Simulation summary

C2I4O2Pt2 (C2/c), at 6 GPa / rVV10 / mean electron mass: 0.72 m_e
PbZn3Se3Te (Imm2) / HSE06 hybrid DFT / volume: 27.4 Å³/atom
Sr2NiTeO6 (Immm, no. 71), parallel spins / DFT (PBEsol) / lattice constant a: 5.578 Å / lattice constant b: 5.578 Å / lattice constant c: 7.888 Å / density: 6.192 g/cm³ / mean distance to the nearest neighbour: 2.111 Å; vs lab value: Sr2NiTeO6 (monoclinic distorted perovskite, C2/m): density 6.15 g/cm³ (X-ray density, X-ray diffraction)
Ir3Mg4 (R-3m) / MGGAC / calculated band gap: 0.00 eV
Au2AgCu2Zn2 (C2/m, no. 12) / DFT (PBEsol) / energy of formation: -0.10 eV/atom
UCuAs2 (P4/nmm, no. 129) / HSE06 hybrid DFT / calculated band gap: 0.00 eV
Pb2SnZnS4 (Pm, no. 6) / HSE06 hybrid DFT / calculated smallest direct gap: 2.463 eV / median energy of the optical transitions: 5.365 eV
MnPd2 (Fmmm, no. 69) / PBEsol+SOC / density of states within about 0.4 eV of the Fermi level: 0.597 states/eV per atom / largest spin moment on one atom: 3.613 μB / largest orbital moment on one atom, in size: 0.015 μB; vs lab value: MnPd2 (orthorhombic, Pnma): ordered moment 4 μB (powder, for Mn, sample with 32 at% Mn, neutron diffraction)
PtCoAl (C2/m, no. 12) / r2SCAN meta-GGA (remark: doubtful) / shear modulus (Hill average): 66.09 GPa / Young's modulus (Hill average): 176.6 GPa / Poisson's ratio (Hill average): 0.336 / longitudinal speed of sound in a polycrystal: 4.775 km/s / transverse speed of sound in a polycrystal: 2.374 km/s / elastic Debye temperature: 335.1 K
CoNi3Se4 (P-43m, no. 215) / PBEsol+DMFT / largest lasting moment of a d shell in the paramagnet: 0.490 μB / largest instantaneous moment of a d shell: 1.567 μB / mass enhancement of the quasiparticles: 1.480
chlorogermane (GeH3Cl) (Cmc21, no. 36) / revTPSS / calculated band gap: 5.20 eV
Ti2Ta3V3 (Immm, no. 71) / DFT (PBEsol) / volume: 15.6 Å³/atom
BeAg2SnSe4 (I-4, no. 82) / r2SCAN-L (remark: doubtful: it includes the strain energy of another functional's geometry) / energy of formation: -0.42 eV/atom
Sr5Ag (P4/mmm, no. 123), (100) in-plane biaxial strain of +1% / HSE06 hybrid DFT / volume: 48.5 Å³/atom
ordered Hf1.5Zr0.5C (R-3m, no. 166) / AM05 (remark: doubtful: it includes the strain energy of another functional's geometry) / energy of formation: -0.70 eV/atom
titanium aluminum carbide 312 MAX phase, (11-20) in-plane biaxial strain of -3% / PET-MAD-S 1.6 (machine-learned potential) / energy relative to the unstrained cell: 26.94 meV/atom / mean in-plane stress, positive in tension: -11.83 GPa